DFT results

## orthorhombic V-Ru-Ir compound V$_{2}$RuIr in Amm2, No. 38
DFT-r2SCAN results
DOS(E$_{F}$): 0.58 per eV per atom

## Rb2TlCaBr5 in P4/mmm
r2SCAN+rVV10 results
electron effective mass: 0.68 m0

## monoclinic Cu$_{2}$TiSe$_{3}$ (copper titanium selenide) in C2/m, No. 12
DFT-r2SCAN results
electron occupation of the 3d subshell per copper atom: 9.7
centroid of the occupied Cu 3d PDOS (E$_{VBM}$ = 0): -2.63 eV
electron occupation of the 3d subshell per titanium atom: 2.7
centroid of the occupied Ti 3d PDOS (E$_{VBM}$ = 0): -2.65 eV
electron occupation of the 4p subshell per selenium atom: 4.7
centroid of the occupied Se 4p PDOS (E$_{VBM}$ = 0): -3.50 eV

## rhombohedral Fe-Co-Pt compound Fe$_{6}$CoPt$_{12}$ in R-3, No. 148
DFT-r2SCAN results
volume: 14 Å3/atom

## trigonal KErSnI$_{6}$ (potassium erbium tin iodide) in P312, No. 149
DFT-HSE06 results
remark: 4f levels left out
calculated min. direct gap: 3.63 eV
bandgap calculated with spin–orbit coupling (SOC): 3.35 eV
calculated E$_{g}$^dir (with SOC): 3.35 eV

## LaNi3B in Imma
DFT-r2SCAN results
imaginary dielectric function ε$_{2}$ (interband only) at 3 eV: 11
imaginary dielectric function ε$_{2}$ (interband only) at 5 eV: 7.7

## trigonal SrAg$_{2}$Se$_{2}$ (strontium silver selenide) in P-3m1, No. 164
r2SCAN+rVV10 results
single-crystal elastic constant C11: 88.6 GPa
single-crystal elastic constant C12: 42.4 GPa
single-crystal elastic constant C13: 39.5 GPa
single-crystal elastic constant C33: 84.6 GPa
single-crystal elastic constant C44: 14.0 GPa
single-crystal elastic constant C14: 3.6 GPa

## Y3CF3 in R-3
DFT-r2SCAN results
bulk resistivity times mean free path along the axis where the product is largest: 66.0 ×10⁻¹⁶ Ω m²
spin polarization of the current: 25 %

## ZnAs in Pbca
DFT-r2SCAN results
ratio of bulk to shear moduli (K/G): 1.64
longitudinal speed of sound: 4.69 km s⁻¹
transverse wave speed c$_{T}$: 2.72 km s⁻¹
mean sound velocity v$_{m}$: 3.02 km s⁻¹
T$_{Debye}$: 334 K
lower limit of lattice thermal conductivity: 0.78 W/(m K)

## Sr2Cu4Zn5 in C2/m
DFT-r2SCAN results
average volume of strontium atoms by Bader partitioning: 20.0 Å3
average volume of copper atoms by Bader partitioning: 18.0 Å3
average volume of zinc atoms by Bader partitioning: 19.4 Å3

## Ti3Mn2Rh in P4/mmm
DFT-r2SCAN results
imaginary dielectric function ε$_{2}$ (interband only) at 0.5 eV: 59
imaginary dielectric function ε$_{2}$ (interband only) at 0.75 eV: 44
imaginary dielectric function ε$_{2}$ (interband only) at 1 eV: 36
imaginary dielectric function ε$_{2}$ (interband only) at 1.25 eV: 34
imaginary dielectric function ε$_{2}$ (interband only) at 1.5 eV: 32
imaginary dielectric function ε$_{2}$ (interband only) at 2 eV: 25

## monoclinic C$_{15}$H$_{16}$INO$_{3}$ in P2$_{1}$, No. 4
r2SCAN+rVV10 results
calculated E$_{g}$^dir (with SOC): 3.91 eV